{"compound": "4H-silicon carbide", "system": "As-vacancy pair (As(Si)–V(Si)), 4H polytype, charge -2, spin 1/2, on the quasi-cubic site of Si and the quasi-cubic site of Si, about C1 symmetry, nucleus: C with 4 Si at 1.88 to 1.90 Å, 2.91 Å from the atom with the most spin", "method": "r²SCAN on HSE06 geometries", "remark": "in a test radical the isotropic part was over 25% off the all-electron value", "isotropic ¹³C hyperfine coupling constant [MHz]": 19.4, "b(¹³C) (where A∥ = a + 2b) [MHz]": 5.83}